With r2SCAN meta-GGA, we obtain for Rb$_3$PTe$_4$ (I$\bar{4}$3m, no. 217) a hole mass (harmonic mean over directions) of 1.077 m_e.

Calculations on MgCuN (P4$_2$/mmc, no. 131) with HLE17 yield a hole mass (harmonic mean over directions) of 0.334 m_e.

With r2SCAN meta-GGA, we obtain for MgPb$_2$S$_3$ (Immm, no. 71) (remark: doubtful) a hole mass (harmonic mean over directions) of 0.414 m_e.

Calculations on CaAg2S2 (I41/amd) with DFT (PBEsol) (remark: doubtful) yield a hole mass (harmonic mean over directions) of 0.325 m_e.

With r2SCAN meta-GGA, we obtain for Ag$_2$B$_2$Te$_3$Se (C2, no. 5) a hole mass (harmonic mean over directions) of 0.225 m_e and a highest zone-centre vibration of the computed cell of 545.8 cm⁻¹.

With PBEsol+D3, we obtain for K$_2$HOCl (P2$_1$/m, no. 11) (remark: doubtful) a hole mass (harmonic mean over directions) of 2.815 m_e.

Calculations on Zr$_2$TiSiO$_8$ (C222, no. 21) with r2SCAN meta-GGA (remark: doubtful) yield a hole mass (harmonic mean over directions) of 2.992 m_e.

With MGGAC, we obtain for CaHgSe2 (R-3m) a hole mass (harmonic mean over directions) of 0.464 m_e.

Calculations on CdHgSb$_4$S$_8$ (C2/m, no. 12) with r2SCAN+D3(BJ) yield a hole mass (harmonic mean over directions) of 0.630 m_e, a highest zone-centre vibration of the computed cell of 348.1 cm⁻¹ and an energy of mixing from HgSb2S4 and CdSb2S4 in the C2/m structure of 12.35 meV/atom.

Calculations on Mg3Hg3S4Se2 (P3m1) with r2SCAN meta-GGA yield a hole mass (harmonic mean over directions) of 0.246 m_e.

With revTPSS, we obtain for Hf$_2$SnPbO$_8$ (C2, no. 5) (remark: doubtful) a hole mass (harmonic mean over directions) of 2.586 m_e.

With rVV10, we obtain for La$_4$Sb$_2$S$_3$ (P$\bar{3}$m1, no. 164) a hole mass (harmonic mean over directions) of 0.461 m_e, an elastic constant C11 of 79.55 GPa, an elastic constant C12 of 31.08 GPa, an elastic constant C13 of 21.57 GPa and an elastic constant C33 of 37.06 GPa.

Calculations on SrO$_3$ (Aea2, no. 41) with vdW-DF3-opt2 yield a hole mass (harmonic mean over directions) of 2.072 m_e.

With MS-B86bl, we obtain for InGa2AlO6 (R-3) (remark: doubtful: the cell isn't fully relaxed) a hole mass (harmonic mean over directions) of 1.922 m_e.

Calculations on Ag2ZnSiS3Se (Cm) with HLE16 (remark: doubtful) yield a hole mass (harmonic mean over directions) of 1.210 m_e.

Calculations on La$_2$CF$_2$ (P$\bar{3}$m1, no. 164) with r2SCAN meta-GGA (remark: doubtful) yield a hole mass (harmonic mean over directions) of 3.534 m_e.

Calculations on CaZnO2 (P-4m2) with DFT (PBEsol) yield a hole mass (harmonic mean over directions) of 3.168 m_e.

Calculations on Ba$_5$Sb$_2$OSe (P4/mmm, no. 123) with DFT (PBEsol) yield a hole mass (harmonic mean over directions) of 0.208 m_e, a shear modulus (Hill average) of 21.34 GPa, a Young's modulus (Hill average) of 53.84 GPa, an elastic constant C11 of 72.82 GPa and an elastic constant C12 of 20.09 GPa.

With DFT (PBEsol), we obtain for InGa$_4$AlN$_6$ (P3m1, no. 156) a hole mass (harmonic mean over directions) of 0.595 m_e, a shear modulus (Hill average) of 93.87 GPa, a Young's modulus (Hill average) of 239.4 GPa, an elastic constant C11 of 311.8 GPa and an elastic constant C12 of 119.0 GPa.

Calculations on Sr$_3$GeO (Imma, no. 74) with r2SCAN meta-GGA yield a hole mass (harmonic mean over directions) of 0.130 m_e.

Calculations on ZrPt2S4Se2 (Cm) with DFT-LDA (remark: doubtful: the cells may differ in a second way, such as a distortion that only some of them made, so their differences needn't come from the stated change) yield a hole mass (harmonic mean over directions) of 1.863 m_e.

With WC, we obtain for CuCNO (P6$_3$mc, no. 186) (remark: doubtful) a hole mass (harmonic mean over directions) of 2.133 m_e.

With r2SCAN+rVV10, we obtain for Mg$_3$Sn$_2$ZnO$_6$ (Pm, no. 6) a hole mass (harmonic mean over directions) of 1.843 m_e, a shear modulus (Hill average) of 51.70 GPa, a Young's modulus (Hill average) of 134.8 GPa, a Poisson's ratio (Hill average) of 0.303 and a longitudinal speed of sound in a polycrystal of 5.952 km/s.

With DFT-LDA, we obtain for Li2MgHgSb2 (P-4m2) (remark: doubtful: the gap is so narrow that the bands may be inverted) a hole mass (harmonic mean over directions) of 0.074 m_e.

Calculations on potassium tellurate (I4/mmm, no. 139) with DFT (PBEsol) yield a hole mass (harmonic mean over directions) of 2.095 m_e, a shear modulus (Hill average) of 41.88 GPa, a Young's modulus (Hill average) of 104.8 GPa, an elastic constant C11 of 206.8 GPa and an elastic constant C12 of 21.57 GPa.

With r2SCAN+D4, we obtain for Bi$_2$Sb$_4$O$_8$Se (P$\bar{1}$, no. 2) a hole mass (harmonic mean over directions) of 1.095 m_e.

With DFT-LDA, we obtain for Ga$_2$BP$_3$ (I$\bar{4}$m2, no. 119) (at the lattice parameters of Al$_2$BP$_3$) a hole mass (harmonic mean over directions) of 0.231 m_e.

Calculations on Zn$_4$SSe$_2$Te (Cm, no. 8) with r2SCAN meta-GGA yield a hole mass (harmonic mean over directions) of 0.304 m_e.

With DFT (PBEsol), we obtain for Rb$_4$BeP$_2$ (R$\bar{3}$m, no. 166) a hole mass (harmonic mean over directions) of 1.699 m_e, a shear modulus (Hill average) of 7.80 GPa, a Young's modulus (Hill average) of 20.30 GPa, an elastic constant C11 of 29.79 GPa and an elastic constant C12 of 11.77 GPa.

Calculations on K$_4$TlF$_5$ (I4, no. 79) with DFT (PBEsol) (remark: doubtful) yield a hole mass (harmonic mean over directions) of 1.166 m_e.

With r2SCAN meta-GGA, we obtain for SnTiO3 (P21/m) a hole mass (harmonic mean over directions) of 1.247 m_e, a shear modulus (Hill average) of 29.85 GPa, a Young's modulus (Hill average) of 73.10 GPa, a Poisson's ratio (Hill average) of 0.225 and a longitudinal speed of sound in a polycrystal of 4.130 km/s.

With DFT (PBEsol), we obtain for RbLi2Sb (R-3m) a hole mass (harmonic mean over directions) of 0.286 m_e, a shear modulus (Hill average) of 13.05 GPa, a Young's modulus (Hill average) of 31.37 GPa, an elastic constant C11 of 61.63 GPa and an elastic constant C12 of 9.31 GPa.